* 2H-MoS2 (P63/mmc) with Br on 1.56% of the S sites (5.8×10²⁰ cm⁻³), bulk layered crystal, periodic array of neutral dopants, at the undoped r2SCAN+rVV10 lattice, site symmetry m, no spin-orbit coupling: TASK on r2SCAN+rVV10 geometries (remark: not checked against measurements; another form is close in energy, and other methods may prefer it) calculated mean energy of the majority-spin impurity band in the gap (above the valence band edge) 0.84 eV, calculated bottom of the majority-spin impurity band in the gap (above the valence band edge) 0.78 eV, calculated top of the majority-spin impurity band in the gap (above the valence band edge) 0.89 eV, filling of the majority-spin impurity band in the gap 99 %, share on Br of the majority-spin impurity band in the gap 10 %, share on Br's neighbors of the majority-spin impurity band in the gap 61 %
* F-43m phase of SiGe with Mn-for-Ge substitution at 6.25% of the Ge positions (doping level 1.5×10²¹ cm⁻³), chemically ordered alloy, periodic neutral impurities, r2SCAN lattice of the undoped host, spin-orbit coupling neglected: r²SCAN (remark: not checked against measurements; its carriers are neither clearly free nor bound; the valence band edge is ill-defined) calculated mean energy of the majority-spin impurity band in the gap (above the valence band edge) 0.27 eV, calculated bottom of the majority-spin impurity band in the gap (above the valence band edge) -0.06 eV, calculated top of the majority-spin impurity band in the gap (above the valence band edge) 0.81 eV, filling of the majority-spin impurity band in the gap 10 %, share on Mn of the majority-spin impurity band in the gap 26 %, share on Mn's neighbors of the majority-spin impurity band in the gap 25 %
* α-Ga$_{2}$O$_{3}$ (R-3c) with Mo/(Mo+Ga) = 6.25% (2.6×10²¹ cm⁻³), periodically repeated neutral dopants, lattice constants fixed at the undoped r2SCAN values, no SOC: TASK on r2SCAN geometries (remark: not checked against measurements) calculated mean energy of the majority-spin impurity band in the gap (above the valence band edge) 3.01 eV, calculated bottom of the majority-spin impurity band in the gap (above the valence band edge) 2.95 eV, calculated top of the majority-spin impurity band in the gap (above the valence band edge) 3.12 eV, filling of the majority-spin impurity band in the gap 100 %, share on Mo of the majority-spin impurity band in the gap 79 %, share on Mo's neighbors of the majority-spin impurity band in the gap 13 %
* InGaZnO4 (R3m) with Pb on 25% of the Ga sites (3.1×10²¹ cm⁻³), crystal with Ga and Zn in separate layers, periodic array of neutral dopants, at the undoped r2SCAN lattice, no spin-orbit coupling: TASK on r2SCAN geometries (remark: not checked against measurements; its carriers are neither clearly free nor bound) calculated mean energy of the majority-spin impurity band in the gap (above the valence band edge) 1.96 eV, calculated bottom of the majority-spin impurity band in the gap (above the valence band edge) 1.04 eV, calculated top of the majority-spin impurity band in the gap (above the valence band edge) 2.24 eV, filling of the majority-spin impurity band in the gap 87 %, share on Pb of the majority-spin impurity band in the gap 36 %, share on Pb's neighbors of the majority-spin impurity band in the gap 51 %
* zinc-doped cubic BN (space group F-43m), 3.12% B-site substitution, 2.7×10²¹ cm⁻³, regularly spaced neutral dopants, constrained to the pristine r2SCAN cell, no SO coupling: LAK on r2SCAN geometries (remark: not checked against measurements; its carriers are neither clearly free nor bound; the valence band edge is ill-defined) calculated mean energy of the majority-spin impurity band in the gap (above the valence band edge) 0.13 eV, calculated bottom of the majority-spin impurity band in the gap (above the valence band edge) -0.01 eV, calculated top of the majority-spin impurity band in the gap (above the valence band edge) 0.34 eV, filling of the majority-spin impurity band in the gap 99 %, share on Zn of the majority-spin impurity band in the gap 16 %, share on Zn's neighbors of the majority-spin impurity band in the gap 34 %
* bulk AlSb (F-43m) in which 1.56% of the aluminum sites are occupied by germanium (impurity density 2.7×10²⁰ cm⁻³), non-SOC calculation, ordered array of charge-neutral dopants, undoped r2SCAN+rVV10 cell parameters: LAK on r2SCAN geometries (remark: not checked against measurements) calculated mean energy of the majority-spin impurity band in the gap (above the valence band edge) 1.14 eV, calculated bottom of the majority-spin impurity band in the gap (above the valence band edge) 0.85 eV, calculated top of the majority-spin impurity band in the gap (above the valence band edge) 1.22 eV, filling of the majority-spin impurity band in the gap 96 %, share on Ge of the majority-spin impurity band in the gap 21 %, share on Ge's neighbors of the majority-spin impurity band in the gap 51 %
* F-43m phase of AlAs with Ge-for-Al substitution at 6.25% of the Al positions (doping level 1.4×10²¹ cm⁻³), periodically repeated neutral dopants, lattice constants fixed at the undoped r2SCAN values, no SOC: HSE06 on r2SCAN geometries (remark: not checked against measurements) calculated mean energy of the majority-spin impurity band in the gap (above the valence band edge) 1.81 eV, calculated bottom of the majority-spin impurity band in the gap (above the valence band edge) 1.51 eV, calculated top of the majority-spin impurity band in the gap (above the valence band edge) 1.89 eV, filling of the majority-spin impurity band in the gap 98 %, share on Ge of the majority-spin impurity band in the gap 30 %, share on Ge's neighbors of the majority-spin impurity band in the gap 42 %
* W-doped MgZnO$_{2}$ (Pmc2₁) with 3.12% of the Mg sites replaced by W (6.6×10²⁰ cm⁻³), ordered alloy host, neutral dopants in a periodic supercell, lattice fixed at undoped r2SCAN values, C$_{s}$ site, without spin-orbit coupling: LAK on r2SCAN geometries (remark: not checked against measurements; another form is close in energy, and other methods may prefer it) calculated mean energy of the majority-spin impurity band in the gap (above the valence band edge) 2.12 eV, calculated bottom of the majority-spin impurity band in the gap (above the valence band edge) 2.01 eV, calculated top of the majority-spin impurity band in the gap (above the valence band edge) 2.22 eV, filling of the majority-spin impurity band in the gap 100 %, share on W of the majority-spin impurity band in the gap 64 %, share on W's neighbors of the majority-spin impurity band in the gap 20 %